compound & case & theory & remark & initial-state contribution to the Zn 1s binding energy shift from the average over Zn atoms in the defect-free film [eV] & Zn 1s binding energy shift without final-state effects, relative to the same atom in the absence of the defect [eV] \\
\hline
a-InGaZnO$_{4}$ model prepared by cooling at 3 K/ps & Zn atom (bonded to 4 O; 2.90 Å from the defect) at interstitial H (charge +1; as a hydroxyl; nearest metals Zn at 2.4 Å, In at 2.7 Å, Zn at 2.9 Å, Ga at 3.0 Å and Zn at 3.0 Å) & r2SCAN & not checked against measurements; a learned potential made the glass; includes a lasting rearrangement of the glass; without the cell's charged background, about 0.2 eV higher per unit of positive charge; with the core hole its sign may differ & -0.01 & 0.26 \\
amorphous 1:3:6 indium-gallium-zinc oxide & Zn atom (bonded to 4 O; 3.46 Å from the defect) at an O vacancy holding one H (charge -1; as H on metal; the missing O was bonded to 1 In, 1 Ga and 2 Zn; nearest metals Ga at 1.9 Å, Zn at 2.0 Å, Zn at 2.3 Å, In at 2.9 Å and Zn at 3.5 Å) & r2SCAN & not checked against measurements; a learned potential made the glass; it may ionize in a larger cell; metals trap two of the electrons, and in HSE06 such forms are almost never as stable as charge +1; without the cell's charged background, about 0.2 eV higher per unit of positive charge; with the core hole its sign may differ & 0.20 & 0.10 \\
amorphous In-Ga-Zn oxide (In:Ga:Zn = 1:1:4) & Zn atom (bonded to 4 O; 3.16 Å from the defect) at interstitial H (charge +1; as a hydroxyl; nearest metals Zn at 2.3 Å, Ga at 2.4 Å, Ga at 2.7 Å, Zn at 2.8 Å and Zn at 3.2 Å) & r2SCAN & not checked against measurements; a learned potential made the glass; includes a lasting rearrangement of the glass; without the cell's charged background, about 0.2 eV higher per unit of positive charge; with the core hole its sign may differ & -0.10 & -0.03 \\
amorphous 5:1:6 indium-gallium-zinc oxide & Zn atom (bonded to 4 O; 2.40 Å from the defect) at interstitial H (charge -1; as a hydroxyl; nearest metals Zn at 2.4 Å, In at 2.6 Å, In at 2.8 Å, In at 2.9 Å and In at 3.1 Å) & r2SCAN & not checked against measurements; a learned potential made the glass; metals trap two of the electrons, and in HSE06 such forms are almost never as stable as charge +1; includes a lasting rearrangement of the glass; without the cell's charged background, about 0.2 eV higher per unit of positive charge; with the core hole its sign may differ & 0.20 & 0.03 \\
amorphous oxide of In and Zn in the atomic ratio 1:3 & Zn atom (bonded to 5 O; to 4 O without the defect; 3.38 Å from the defect) at an O vacancy (charge +2; the missing O was bonded to 1 In and 3 Zn; nearest metals Zn at 2.0 Å, Zn at 2.3 Å, In at 2.6 Å, Zn at 2.7 Å and Zn at 3.3 Å) & r2SCAN & not checked against measurements; a learned potential made the glass; without the cell's charged background, about 0.2 eV higher per unit of positive charge; with the core hole its sign may differ & -0.36 & -0.13 \\
amorphous In-Ga-Zn oxide (In:Ga:Zn = 1:2:1) & Zn atom (bonded to 4 O; to 5 O without the defect; 3.36 Å from the defect) at interstitial H (charge -1; as H on metal; nearest metals Ga at 1.6 Å, Ga at 2.4 Å, Ga at 2.7 Å, Ga at 2.8 Å and Zn at 3.4 Å) & r2SCAN & not checked against measurements; a learned potential made the glass; usually not the lowest form at this charge; without the cell's charged background, about 0.2 eV higher per unit of positive charge; with the core hole its sign may differ & 0.18 & -0.03 \\
amorphous oxide of Ga and Zn in the atomic ratio 1:1 & Zn atom (bonded to 4 O and 1 H; to 4 O without the defect; 1.88 Å from the defect) at interstitial H (charge -1; as H on metal; nearest metals Zn at 1.7 Å, Zn at 1.9 Å, Zn at 2.3 Å, Zn at 2.8 Å and Zn at 3.0 Å) & r2SCAN & not checked against measurements; a learned potential made the glass; usually not the lowest form at this charge; includes a lasting rearrangement of the glass; without the cell's charged background, about 0.2 eV higher per unit of positive charge; with the core hole its sign may differ & 0.24 & -0.07 \\
amorphous In-Ga-Zn oxide (In:Ga:Zn = 2:2:1) & Zn atom (bonded to 4 O; 2.32 Å from the defect) at interstitial H (charge +1; as a hydroxyl; nearest metals Zn at 2.3 Å, In at 2.5 Å, Zn at 2.6 Å, In at 2.6 Å and In at 2.8 Å) & r2SCAN & not checked against measurements; a learned potential made the glass; without the cell's charged background, about 0.2 eV higher per unit of positive charge; with the core hole its sign may differ & 0.06 & 0.17 \\
amorphous oxide of In and Zn in the atomic ratio 1:2 & Zn atom (bonded to 4 O; 2.57 Å from the defect) at interstitial H (charge +1; as a hydroxyl; nearest metals Zn at 2.5 Å, Zn at 2.6 Å, In at 2.6 Å, In at 2.6 Å and Zn at 2.8 Å) & r2SCAN & not checked against measurements; a learned potential made the glass; without the cell's charged background, about 0.2 eV higher per unit of positive charge; with the core hole its sign may differ & 0.12 & 0.17 \\
amorphous In-Ga-Zn oxide (In:Ga:Zn = 1:1:2) & Zn atom (neighbours O at 1.88, 1.88 and 2.01 Å; nearest metal Zn at 2.91 Å; 1.94 Å from the defect) at an O vacancy (charge +2; the missing O was bonded to 1 Ga and 2 Zn; nearest metals Zn at 1.9 Å, Zn at 2.1 Å, Ga at 2.6 Å, Ga at 3.1 Å and Zn at 3.2 Å) & r2SCAN & not checked against measurements; a learned potential made the glass; without the cell's charged background, about 0.2 eV higher per unit of positive charge; with the core hole its sign may differ & 0.74 & 1.37 \\
amorphous 4:1:1 indium-gallium-zinc oxide & Zn atom (bonded to 5 O; to 4 O without the defect; 3.60 Å from the defect) at interstitial H (charge -1; as H on metal; nearest metals In at 1.7 Å, In at 2.1 Å, In at 3.1 Å, Ga at 3.2 Å and Ga at 3.4 Å) & r2SCAN & not checked against measurements; a learned potential made the glass; usually not the lowest form at this charge; without the cell's charged background, about 0.2 eV higher per unit of positive charge; with the core hole its sign may differ & 0.01 & -0.15 \\
amorphous 2:1:1 indium-gallium-zinc oxide & Zn atom (bonded to 4 O; 3.27 Å from the defect) at interstitial H (charge -1; as a hydroxyl; nearest metals Ga at 2.4 Å, In at 2.7 Å, In at 2.9 Å, Zn at 2.9 Å and In at 3.1 Å) & r2SCAN & not checked against measurements; a learned potential made the glass; the structure isn't a minimum in HSE06; it may ionize in a larger cell; metals trap two of the electrons, and in HSE06 such forms are almost never as stable as charge +1; includes a lasting rearrangement of the glass; without the cell's charged background, about 0.2 eV higher per unit of positive charge; with the core hole its sign may differ & -0.01 & -0.10 \\
amorphous 4:2:3 indium-gallium-zinc oxide & Zn atom (neighbours O at 1.93, 1.98, 2.17 and 2.37 Å; H at 1.70 Å; nearest metal Zn at 2.61 Å; 1.7 Å from the defect) at an O vacancy holding one H (charge +1; as H on metal; the missing O was bonded to 1 In, 1 Ga and 2 Zn; nearest metals Zn at 1.9 Å, Zn at 2.0 Å, Ga at 2.9 Å, Ga at 3.0 Å and In at 3.7 Å) & r2SCAN & not checked against measurements; a learned potential made the glass; includes a lasting rearrangement of the glass; without the cell's charged background, about 0.2 eV higher per unit of positive charge; with the core hole its sign may differ & 0.61 & 0.33 \\
amorphous In-Ga-Zn oxide (In:Ga:Zn = 2:1:2) & Zn atom (neighbours O at 1.94, 1.95 and 1.96 Å; H at 1.69 Å; nearest metal In at 2.90 Å; 1.69 Å from the defect) at an O vacancy holding one H (charge +1; as H on metal; the missing O was bonded to 3 In and 1 Zn; nearest metals Zn at 1.8 Å, In at 2.2 Å, In at 2.4 Å, In at 2.6 Å and In at 3.2 Å) & r2SCAN & not checked against measurements; a learned potential made the glass; without the cell's charged background, about 0.2 eV higher per unit of positive charge; with the core hole its sign may differ & 0.58 & 0.71 \\
amorphous oxide of In and Zn in the atomic ratio 1:1 & Zn atom (bonded to 4 O; 2.78 Å from the defect) at interstitial H (charge -1; as H on metal; nearest metals Zn at 1.7 Å, In at 1.8 Å, Zn at 2.7 Å, Zn at 2.8 Å and Zn at 2.8 Å) & r2SCAN & not checked against measurements; a learned potential made the glass; usually not the lowest form at this charge; without the cell's charged background, about 0.2 eV higher per unit of positive charge; with the core hole its sign may differ & 0.44 & -0.10 \\
amorphous 1:3:2 indium-gallium-zinc oxide & Zn atom (bonded to 4 O; to 5 O without the defect; 2.53 Å from the defect) at an O vacancy (charge 0; the missing O was bonded to 2 In, 1 Ga and 1 Zn; nearest metals In at 1.8 Å, In at 1.9 Å, Ga at 2.2 Å, Zn at 2.5 Å and Ga at 3.6 Å) & r2SCAN & not checked against measurements; a learned potential made the glass; with the core hole its sign may differ & 0.25 & 0.31 \\
amorphous oxide of In and Zn in the atomic ratio 1:5 & Zn atom (bonded to 5 O; 3.89 Å from the defect) at an O vacancy holding one H (charge +1; as H on metal; the missing O was bonded to 1 In and 3 Zn; nearest metals Zn at 1.9 Å, Zn at 2.0 Å, In at 2.4 Å, Zn at 2.8 Å and Zn at 3.1 Å) & r2SCAN & not checked against measurements; a learned potential made the glass; without the cell's charged background, about 0.2 eV higher per unit of positive charge; with the core hole its sign may differ & -0.41 & 0.00 \\
amorphous 5:1:3 indium-gallium-zinc oxide & Zn atom (bonded to 4 O; 3.42 Å from the defect) at an O vacancy holding one H (charge +1; as H on metal; the missing O was bonded to 2 In, 1 Ga and 1 Zn; nearest metals Ga at 2.0 Å, In at 2.3 Å, In at 2.5 Å, Zn at 2.5 Å and In at 3.4 Å) & r2SCAN & not checked against measurements; a learned potential made the glass; without the cell's charged background, about 0.2 eV higher per unit of positive charge; with the core hole its sign may differ & 0.06 & 0.09 \\
amorphous oxide of Ga and Zn in the atomic ratio 1:5 & Zn atom (bonded to 4 O; 3.89 Å from the defect) at an O vacancy holding two H (charge 0; as two H on metals; the missing O was bonded to 2 Ga and 1 Zn; nearest metals Ga at 1.7 Å, Zn at 1.9 Å, Ga at 2.9 Å, Zn at 3.4 Å and Zn at 3.6 Å) & r2SCAN & not checked against measurements; a learned potential made the glass; includes a lasting rearrangement of the glass; with the core hole its sign may differ & -0.18 & 0.20 \\